Calculated properties

- Zn3Mg3Se2Te4 [P3m1]: MACE-MPA-0 (machine-learned potential) c44 14.64 GPa, VRH Poisson's ratio 0.324, longitudinal wave speed c_L in a polycrystal 3.903 km s⁻¹, transverse elastic wave velocity in the polycrystal 1.991 km s⁻¹, θ_D^el 214.3 K
- Ir8Co [I4/mmm]: PET-OMat-S (machine-learned potential) c44 236.2 GPa, VRH Poisson's ratio 0.235, longitudinal wave speed c_L in a polycrystal 5.271 km s⁻¹, transverse elastic wave velocity in the polycrystal 3.102 km s⁻¹, θ_D^el 423.4 K
- GaCdAsSe [R3m]: vdW-DF2 c44 18.25 GPa, VRH Poisson's ratio 0.278, longitudinal wave speed c_L in a polycrystal 3.757 km s⁻¹, transverse elastic wave velocity in the polycrystal 2.082 km s⁻¹, θ_D^el 224.7 K
- Co4Ga3Ge [R-3m]: MACE-MPA-0 (machine-learned potential) c44 56.16 GPa, VRH Poisson's ratio 0.341, longitudinal wave speed c_L in a polycrystal 5.436 km s⁻¹, transverse elastic wave velocity in the polycrystal 2.671 km s⁻¹, θ_D^el 390.8 K
- GdTlSe2 [R-3m]: DFT (r2SCAN) c44 26.31 GPa, largest on-site spin moment 6.772 Bohr magnetons, VRH Poisson's ratio 0.258, longitudinal wave speed c_L in a polycrystal 3.206 km s⁻¹, transverse elastic wave velocity in the polycrystal 1.830 km s⁻¹, θ_D^el 195.5 K
- Hg4Zn3Se2Te5 [R3m]: PET-OMat-S (machine-learned potential) c44 14.59 GPa, VRH Poisson's ratio 0.317, longitudinal wave speed c_L in a polycrystal 3.003 km s⁻¹, transverse elastic wave velocity in the polycrystal 1.556 km s⁻¹, θ_D^el 163.3 K
- MgNaAsO4 [I-4]: SevenNet-0 (machine-learned potential) c44 21.42 GPa, VRH Poisson's ratio 0.313, longitudinal wave speed c_L in a polycrystal 4.855 km s⁻¹, transverse elastic wave velocity in the polycrystal 2.533 km s⁻¹, θ_D^el 335.7 K
- In4HgP4S [R3m]: PET-OMat-S (machine-learned potential) c44 24.60 GPa, VRH Poisson's ratio 0.286, longitudinal wave speed c_L in a polycrystal 4.282 km s⁻¹, transverse elastic wave velocity in the polycrystal 2.343 km s⁻¹, θ_D^el 260.7 K